Ba3Sr2Ge2N6 [C2/m], (001) surface / r2SCAN / surface energy 0.40 J/m2